Computed values

When an O atom (bonded to 2 In and 1 Ga; 2.87 Å from the defect) at an O vacancy (charge 0; the missing O was bonded to 2 In and 1 Zn; nearest metals In at 1.8 Å, Zn at 2.1 Å, In at 2.5 Å, Ga at 3.1 Å and Ga at 3.6 Å) in a-InGaZnO4 (low density, 5.24 g/cc) is calculated with LAK on r2SCAN geometries (remark: such values missed their lab check; a learned potential made the glass), the ¹⁷O quadrupole coupling constant (C_Q) is 5.36 MHz.

We ran LAK on r2SCAN geometries on an O atom (bonded to 4 Zn; 3.68 Å from the defect) at interstitial H (charge -1; as a hydroxyl; nearest metals Zn at 2.4 Å, Zn at 2.5 Å, Zn at 2.6 Å, Zn at 2.6 Å and Zn at 2.7 Å) in amorphous In-Zn oxide (In:Zn = 1:3) (remark: such values missed their lab check; a learned potential made the glass; it may ionize in a larger cell; metals trap two of the electrons, and in HSE06 such forms are almost never as stable as charge +1) and found that its ¹⁷O quadrupole coupling constant (C_Q) is 3.12 MHz.

When an O atom (bonded to 1 In, 1 Ga and 2 Zn at 1.88 to 2.12 Å) in amorphous phase of In-Ga-Zn-O with 1:1:2 cation stoichiometry (defect-free quenched configuration #2) is calculated with LAK on r2SCAN geometries (remark: such values missed their lab check; a learned potential made the glass), the ¹⁷O quadrupole coupling constant (C_Q) is -2.37 MHz.

When an O atom (bonded to 1 In, 1 Ga and 2 Zn at 1.88 to 2.35 Å) in amorphous In-Ga-Zn oxide (In:Ga:Zn = 3:1:2) (defect-free, quenched sample 7) is calculated with HSE06 on r2SCAN geometries (remark: such values missed their lab check; a learned potential made the glass), the ¹⁷O quadrupole coupling constant (C_Q) is 3.28 MHz.

We ran HSE06 on r2SCAN geometries on an O atom (neighbours Ga at 1.82 Å (which has 4 O), Ga at 1.93 Å (5 O), In at 2.19 Å (5 O); 3.68 Å from the defect) at interstitial H (charge -1; as H on metal; nearest metals In at 1.8 Å, In at 2.1 Å, Zn at 2.5 Å, Ga at 2.5 Å and Zn at 3.2 Å) in amorphous phase of In-Ga-Zn-O with 4:2:3 cation stoichiometry (remark: such values missed their lab check; a learned potential made the glass; usually not the lowest form at this charge) and found that its ¹⁷O quadrupole coupling constant (C_Q) is 4.13 MHz and its EFG asymmetry parameter η is 0.69.

We ran LAK on r2SCAN geometries on an O atom (bonded to 1 In, 1 Ga and 1 Zn; to 2 In and 1 Ga without the defect; 3.59 Å from the defect) at interstitial H (charge -1; as a hydroxyl; nearest metals Ga at 2.4 Å, In at 2.6 Å, In at 2.6 Å, In at 2.6 Å and In at 2.9 Å) in amorphous In-Ga-Zn oxide (In:Ga:Zn = 2:2:1) (remark: such values missed their lab check; a learned potential made the glass; it may ionize in a larger cell; metals trap two of the electrons, and in HSE06 such forms are almost never as stable as charge +1) and found that its ¹⁷O quadrupole coupling constant (C_Q) is 4.56 MHz.

When an O atom (bonded to 2 In, 1 Ga and 1 Zn; 2.68 Å from the defect) at interstitial H (charge -1; as H on metal; nearest metals Ga at 1.8 Å, In at 2.1 Å, Zn at 2.6 Å, Zn at 2.7 Å and In at 3.0 Å) in amorphous phase of In-Ga-Zn-O with 2:1:1 cation stoichiometry is calculated with r2SCAN meta-GGA (remark: such values missed their lab check; a learned potential made the glass; usually not the lowest form at this charge), the ¹⁷O quadrupole coupling constant (C_Q) is 3.48 MHz and the EFG asymmetry parameter η is 0.40.

When an O atom (bonded to 1 In and 3 Zn at 1.99 to 2.15 Å) in amorphous phase of In-Ga-Zn-O with 1:1:4 cation stoichiometry (defect-free quenched configuration #1) is calculated with r2SCAN meta-GGA (remark: such values missed their lab check; a learned potential made the glass; the sign means little, as η is near 1), the ¹⁷O quadrupole coupling constant (C_Q) is -1.81 MHz and the EFG asymmetry parameter η is 0.96.